First-principles data

[r²SCAN+D3(BJ)] ZrTaSn₂S₈ (P2/m, monoclinic): volume per atom = 23 Å^3/atom
[WC] CaF2 (Fm-3m), -1% uniaxial strain along [111]: orientationally averaged effective hole mass (harmonic average) = 1.977 m0